F-covered Ir(111) (1.0 F atoms per nm² on the terrace), etch step *IrF + *F → IrF2(g) (the Ir is an adatom, and takes F from the terrace), 1.02 nm² cell
functional: RPBE//r²SCAN+rVV10
remark: not checked against measurements; the open-shell product is less sure
largest cumulative energy rise from any state to a later one on the reaction and desorption pathway: 3.22 eV

the gas-phase reaction NbH(OEt)4 → Nb(OEt)3 + EtOH
functional: CCSD(T)//PBE0-D3(BJ)
remark: not checked against measurements; the saddle lies below the separated products
ΔH‡_298K for a single step: 195.8 kJ mol⁻¹

NiSi(010) (clean surface, Pnma indexing, b = shortest axis), O atom (in O3Ru; bonded to Ru, and to Si and Ni of the surface) of reacted RuO4 (split into O3Ru (on Ni and Si) and O (on Si)), coverage 0.89 per nm²
functional: r²SCAN ΔSCF on r²SCAN+rVV10 geometries
remark: its lab check passed, but had no case like this; the thin slab distorts; the surface is metastable, as it has a lower form; other products may be lower
E_B(O 1s) (E_F = 0, calibrated to one experimental line): 530.30 eV

a-In–Ga–Zn–O with cation ratio In:Ga:Zn = 10:1:1, O atom (of a hydroxyl; neighbours Ga at 1.95 Å (which has 4 O), In at 2.40 Å (6 O), In at 2.58 Å (6 O); H at 0.989 Å; 0.99 Å from the defect) at interstitial H (charge -1; as a hydroxyl; nearest metals Ga at 2.4 Å, In at 2.8 Å, In at 3.0 Å, In at 3.1 Å and In at 3.1 Å)
functional: HSE06 on r²SCAN geometries
remark: such values missed their lab check; a learned potential made the glass; metals trap two of the electrons, and in HSE06 such forms are almost never as stable as charge +1; includes a lasting rearrangement of the glass
C_Q (e²qQ/h) of ¹⁷O: 6.59 MHz
electric field gradient asymmetry parameter: 0.70

gaseous Si(nPr)(OMe)2, name: dimethoxo(propyl)silicon
functional: ωB97M-V without VV10//ωB97X-D3(BJ)
remark: not checked against measurements
electronic contribution to the mean static polarizability: 15.5 Å³

reaction Ni(dmap)2* + O* → Ni(CH3N(CH3)CH2C(CH3)O)(dmap)* + OH* on Ni(111), dmap: 1-dimethylamino-2-propoxide
functional: RPBE//rev-vdW-DF2
transition-state energy relative to the separately adsorbed reactants: 1.38 eV

Ir(CH₂CHCH₂)(CO)₃ adsorbed on Si-terminated IrSi(011) (axes b < a < c)
functional: r²SCAN+rVV10//rev-vdW-DF2
remark: the same calculation in rev-vdW-DF2 missed its lab check
adsorption energy E_ads (negative = bound): -3.53 eV
formation energy taking Ir(s), CH₄(g), H₂O(g) and H₂(g) as the reference states: 7.36 eV

the aqueous cleavage of the Ge-O bond of Ge(OH)3-OSi(OH)3 (a cluster model of SiGe's oxide) by H2O2 (keeping its O-O bond), 3 further explicit waters, etchant at 1 mol/L, associative path
functional: ωB97M-V/C-PCM//B3LYP-D4
remark: this method missed its lab check
G_rel of the reactant complex (RC) at 25 °C, with the infinitely separated reactants set to zero: 12.5 kJ mol⁻¹
relative Gibbs energy of TS1 (Ge-O bond forming and H transfer, 25 °C, separated reactants taken as zero): 51.6 kJ mol⁻¹
free energy of intermediate 1 (adduct) at 25 °C with respect to the separated reactants: 51.0 kJ mol⁻¹
relative free energy of the second transition structure (H transfer) at 25 °C, with the sum of the isolated reactants set to zero: 43.4 kJ mol⁻¹
Gibbs free energy of the second intermediate (adduct) relative to the separated reactants at 25 °C: 40.1 kJ mol⁻¹
relative Gibbs energy of TS3 (Ge-O scission, 25 °C, separated reactants = 0): 49.4 kJ mol⁻¹

O dangling bond (backed by two Hf) with F in place of the O near the interface of amorphous HfO2 on monolayer WSe2, 1.1 Å into the amorphous HfO2 from interface 1
functional: HISS
remark: one site in one model; not checked against measurements
passivation reaction energy (negative if exothermic) exchanging atoms with F2 molecules and O2 molecules (Fermi level at mid-gap of monolayer WSe2): -1.52 eV

one Ir atom on free-standing monolayer h-BN with a six-atom hole (one ring)
functional: r²SCAN+rVV10
remark: not checked against measurements; the atom falls into the opening, which then holds it; leaving the opening costs more
through-plane migration barrier across the sheet from the landing site: 0.00 eV

cyclo[C(CH2)CHCHCHCH] adsorbed on Rh(111)
functional: detailed balance with unit sticking on RPBE//rev-vdW-DF2
remark: the same calculation in rev-vdW-DF2 missed its lab check on binding energies
log10 of the rate constant for desorption in s⁻¹ at 200 °C: -1.5
log10 of the rate constant for desorption in s⁻¹ at 300 °C: 2.0
log10 of the rate constant for desorption in s⁻¹ at 400 °C: 4.4

clean TiN (100) facet, butanethiol adsorbed, 1.16 nm² cell
functional: r²SCAN+rVV10
shift in the slab cell's dipole moment caused by adsorption (positive end towards vacuum counted as positive): 0.30 e Å
Δφ on adsorption: -0.48 eV
ZPE correction to E_ads: 0.02 eV
ΔS_ads (harmonic, 250 °C, 1 bar): -181 J/(mol K)

molybdenite (molybdenum disulfide) (P6₃/mmc), C dopant on a S site (C_S), 2H polytype, at the measured lattice, charge 0, C3v symmetry, local vibrational mode: the highest of 2, 2-fold degenerate
functional: DFT-HSE06
wave number within the harmonic approximation: 640 cm^-1

amorphous In-Ga oxide (In:Ga = 1:2), Ga atom (bonded to 5 O at 1.89 to 1.99 Å), defect-free, quenched sample 2
functional: r²SCAN with semicore states
remark: such values missed their lab check; a learned potential made the glass
⁷¹Ga quadrupolar coupling constant C_Q: -18.8 MHz

TS for the homogeneous vapor-phase exchange of ligands that converts RuOF₄ and Al(CH₃)₃ into RuO(CH₃)F₃ and Al(CH₃)₂F, singlet path
functional: ωB97X-V
forming Al–F bond length: 1.98 Å
Mayer bond order (MBO) of the Al–F bond being formed: 0.31

4H-silicon carbide (P6₃mc), H–H defect pair (Hᵢ–Hᵢ), net spin 1 μB at charge -1 and 0 μB at charge -2
functional: DFT-r2SCAN
remark: one charge is never the lowest (negative U); the pair isn't bound at some charges; such values missed their lab check
lattice relaxation energy in charge state -1, starting from the relaxed structure of charge state -2: 0.45 eV
Huang–Rhys factor in charge state -1, starting from the geometry of charge state -2: 6.8
effective phonon frequency ħΩ for charge state -1 in the -1/-2 configuration coordinate diagram: 59 meV
lattice relaxation energy in charge state -2, starting from the relaxed structure of charge state -1: 0.66 eV
Huang–Rhys factor in charge state -2, starting from the geometry of charge state -1: 8.8
effective phonon frequency ħΩ for charge state -2 in the -1/-2 configuration coordinate diagram: 71 meV

gaseous YCp2F
functional: PBE0-D3(BJ)
permanent electric dipole moment: 2.06 D
highest occupied molecular orbital eigenvalue, ε_HOMO: -6.65 eV
calculated HOMO–LUMO gap: 5.23 eV
ZPE: 443.8 kJ mol⁻¹
S°(298 K): 458 J/(mol K)
harmonic frequency of the mode with the highest IR intensity: 798 cm^-1

amorphous HfO₂ surface with OH at an areal density of 6.7 nm⁻², intact adsorbed trimethyl(pyrrolidino)silane, coverage 0.84 per nm²
functional: r²SCAN on r²SCAN+rVV10 geometries
remark: one small patch, and a learned potential made the glass
ΔVL on adsorption with respect to the adsorbate-free substrate: -0.34 eV

decomposition of adsorbed CH₃C(CH₃)NH to adsorbed CH₃C(CH₃)N and adsorbed H on the silicon-terminated (10-11) face of hexagonal MoSi₂
functional: r²SCAN+rVV10//rev-vdW-DF2
remark: the same calculation in rev-vdW-DF2 missed its lab check
E_a from the adsorbed reactant: 1.17 eV
transition-state energy relative to the gas-phase reactant: -0.95 eV

adsorbate-free Cu (111) facet, Si atom (bonded to N and 3 C) of intact adsorbed SiMe3(NMe2), coverage 1.14 per nm²
functional: RPBE ΔSCF on r²SCAN+rVV10 geometries
remark: its lab check passed, but had no case like this; the hole is probably overscreened in this small cell
E_B(Si 2p3/2) (E_F = 0, calibrated to one experimental line): 101.06 eV

monoclinic (P21/c) Hf0.5Zr0.5O2 with Lu on 6.25% of the cation sites and compensating vacancies on 1.56% of the O sites, stress-free, one quasi-random Hf15Zr15Lu2O63 cell
functional: DFT-HSE06
remark: not checked against measurements
minimum pseudocubic lattice parameter: 5.157 Å
b_pc (a_pc ≤ b_pc ≤ c_pc): 5.189 Å
long-axis lattice parameter of the pseudocubic cell: 5.324 Å

reaction 2 AlH3(N(CH3)3)(g) + MoO2Cl2(g) → Mo(s) + 2 AlCl(g) + N(CH3)3(g) + HCN(g) + 2 CO(g) + 7 H2(g)
functional: optB88-vdW//rev-vdW-DF2
remark: this method missed its lab check, putting depositions too far uphill
reaction energy (electronic): 7.44 eV
ΔG_rxn (200 °C, each gas at 1 bar): -0.13 eV
ΔG_rxn (300 °C, each gas at 1 bar): -1.47 eV
ΔG_rxn (400 °C, each gas at 1 bar): -2.81 eV

transition state of the gas-phase reaction Ru(dmpd)2 + Si(NH2)4 → Ru(NHSi(NH2)3)(dmpd) + Hdmpd, singlet path; second reactant: a molecular model of an amino group; surface modeled: silicon nitride; Hdmpd: 2,4-dimethyl-1,3-pentadiene, dmpd: 2,4-dimethylpentadienyl
functional: ωB97X-D3(BJ)
Ru···C separation in the bond undergoing cleavage: 2.13 Å
MBO(Ru–C) for the breaking bond: 1.84
H···N separation in the bond undergoing cleavage: 1.43 Å
MBO(H–N) for the breaking bond: 0.29
forming Ru–N bond length: 2.08 Å
Mayer bond order (MBO) of the Ru–N bond being formed: 0.58

Hf₀.₅Zr₀.₅O₂ in the monoclinic P21/c phase with cation-site fractions of 12.5% La and 6.25% Si and a compensating O-site vacancy fraction of 3.12%, stress-free, one quasi-random Hf13Zr13La4Si2O62 cell
functional: DFT (LDA)
remark: not checked against measurements
relative energy with respect to the ferroelectric Pca2_1 phase: 16.1 meV per formula unit